DFT results

r2SCAN+rVV10 run on CsNa2AlSb2 (Ibam) finished: mean Bader charge (Cs) = 0.71 e, mean Bader charge (Na) = 0.81 e, mean Bader charge (Al) = 1.54 e, mean Bader charge (Sb) = -1.93 e
r²SCAN run on Cu8MgSc3 (No. 156) finished: volume = 14.5 Å³ per atom